Calculated properties

At the PET-OMat-S+D3(BJ) (machine-learned potential) level, Al3GaSe4TeS (space group No. 6) shows an enthalpy of formation of -0.70 eV/atom.

At the r2SCAN+rVV10 level, Sr3Au4Al2 (space group C2/m) (remark: doubtful: it includes the strain energy of another functional's geometry) shows an enthalpy of formation of -0.70 eV/atom.

According to LAK, Cs6RbKAu4P4 (space group No. 8) (remark: doubtful: it includes the strain energy of another functional's geometry) has an enthalpy of formation of -0.62 eV/atom.

According to r2SCAN+SOC, Ag2Sn (space group No. 139) (remark: doubtful: it includes the strain energy of another functional's geometry) has an enthalpy of formation of 0.09 eV/atom.

According to DFT-r2SCAN, YRhZn3Cd (space group No. 160) has an enthalpy of formation of -0.42 eV/atom.

At the DFT-r2SCAN level, Hf2Nb3TiC6 (space group No. 12) shows an enthalpy of formation of -0.91 eV/atom.

At the WC level, Ba5V5O14 (space group P-3m1) (remark: doubtful: it includes the strain energy of another functional's geometry) shows an enthalpy of formation of -2.90 eV/atom.

According to DFT-r2SCAN, Co2BiO6 (space group No. 162) has an enthalpy of formation of -1.11 eV/atom.

At the r2SCAN+D3(BJ)-ATM level, Mg4GaSn5 (space group P4/mmm) shows an enthalpy of formation of -0.03 eV/atom.

At the vdW-DF-C09 level, Pd4AuIn (space group No. 12) (remark: doubtful: it includes the strain energy of another functional's geometry) shows an enthalpy of formation of -0.29 eV/atom.

At the DFT-PBEsol level, Hf5ZrC4N2 (space group No. 12) shows an enthalpy of formation of -1.38 eV/atom.

According to r2SCAN+rVV10, YCoSn (space group No. 62) has an enthalpy of formation of -0.47 eV/atom.

At the MACE-MPA-0+D3(BJ) (machine-learned potential) level, a two-dimensional (2D) nanosheet of ZrPt2Se5Te (space group No. 8) (1 monolayer) shows an enthalpy of formation of -0.45 eV/atom.

According to PET-OMat-S (machine-learned potential), MgY2CoC (space group No. 123) has an enthalpy of formation of -0.25 eV/atom.

According to r2SCAN+D3(BJ)-ATM, Ag4TeO4S (space group No. 198) has an enthalpy of formation of -0.77 eV/atom.

According to DFT-HSE06, BeOsSi (space group I4mm) (remark: doubtful: it includes the strain energy of another functional's geometry) has an enthalpy of formation of -0.64 eV/atom.

At the MACE-MPA-0 (machine-learned potential) level, Ni3PtSi4Ge4 (space group No. 139) shows an enthalpy of formation of -0.28 eV/atom.

According to DFT-PBEsol, La2AgSi2 (space group No. 12) has an enthalpy of formation of -0.65 eV/atom.

According to MACE-MPA-0 (machine-learned potential), Pd4Cd2Ag3 (space group No. 71) has an enthalpy of formation of -0.19 eV/atom.

According to DFT-HSE06, ordered Zr2.5Ti0.5Zn2 (space group No. 123) (remark: doubtful: it includes the strain energy of another functional's geometry) has an enthalpy of formation of -0.21 eV/atom.

At the PET-OMat-S (machine-learned potential) level, RbAg3Te2 (space group No. 12) shows an enthalpy of formation of -0.40 eV/atom.

According to SevenNet-l3i5+D3(BJ) (machine-learned potential), BaAl4O7 (space group No. 31) has an enthalpy of formation of -3.07 eV/atom.

At the DFT-r2SCAN level, Ta4MoC4 (space group No. 87) shows an enthalpy of formation of -0.67 eV/atom.

At the DFT-r2SCAN level, Na2CdSiSe4 (space group No. 121) shows an enthalpy of formation of -0.93 eV/atom.

According to OFR2, BaAgSi (space group No. 71) (remark: doubtful: it includes the strain energy of another functional's geometry) has an enthalpy of formation of -0.36 eV/atom.

According to PET-MAD-S 1.6 (machine-learned potential), Ca2PF (space group Pmmn) has an enthalpy of formation of -2.40 eV/atom.

At the DFT-PBEsol level, Ta2W2O11 (space group No. 166) (remark: doubtful: it includes the strain energy of another functional's geometry) shows an enthalpy of formation of -2.55 eV/atom.

At the DFT-PBEsol level, HfV2O6 (space group No. 12) shows an enthalpy of formation of -2.71 eV/atom.

At the DFT-PBEsol level, AgP3O8 (space group No. 12) shows an enthalpy of formation of -1.82 eV/atom.

At the DFT-HSE06 level, Ga6Al2PNAs6 (space group No. 38) (remark: doubtful: it includes the strain energy of another functional's geometry) shows an enthalpy of formation of -0.48 eV/atom.

According to DFT-HSE06, ScNb2Si2 (space group No. 127) (remark: doubtful: it includes the strain energy of another functional's geometry) has an enthalpy of formation of -0.83 eV/atom.

According to MACE-MPA-0 (machine-learned potential), Zr6C5O (space group No. 12) has an enthalpy of formation of -1.22 eV/atom.